Compound & Space group & Theory & Computed band gap [eV] \\
\hline
ZnAl2O4 spinel & #227 & LDA (VWN) & 4.02 \\